Task: estimate the r2SCAN result for Cs2NaLiF4 (space group C2).
Answer: volume 20 Å³/atom

Task: estimate the r2SCAN+rVV10 result for B2CN2 (space group R3m).
Answer: volume 6 Å³/atom

Task: estimate the r2SCAN+rVV10 result for K2NaCoCl6 (space group No. 12).
Answer: formation energy -1.7 eV/atom

Task: estimate the PBE result for LiScPdIn (space group No. 216).
Answer: density 6.37 g/cm³, energy above competing phases -6 meV/atom, cohesive energy 3.57 eV/atom and states at Fermi level 0.79 per eV per atom

Task: estimate the HSE06 result for CsAgCl2 (space group No. 127).
Answer: calculated least direct gap 3.64 eV

Q: What does r2SCAN give for CeNi2Ge2 (space group No. 139)?
A: The largest atomic moment is 0.80 μB, the magnetisation is 0.00 T, the size of the spin polarisation at Fermi level is 0.0 % and the lead of parallel spins over the best other order is -8 meV per magnetic atom.

Q: What does PBEsol give for Cs4BaU3O12 (space group Im-3)?
A: The volume is 18 Å³/atom.

Q: What does r2SCAN+rVV10 give for bismuth oxide (space group No. 8)?
A: The magnetic moment is 0.0 μB/atom.

Q: What does HSE06 give for Ca3InGeI5 (space group No. 156)?
A: The calculated least direct gap is 1.40 eV.

Q: What does r2SCAN give for copper(II) tetrachloroaluminate (space group No. 14)?
A: The calculated band gap is 1.3 eV.

Task: estimate the HSE06 result for Na3AcCl6 (space group No. 14).
Answer: magnetic moment 0.0 μB/atom

Task: estimate the r2SCAN+rVV10 result for K2Ga3 (space group No. 139).
Answer: shear modulus 22 GPa and Young's modulus 52 GPa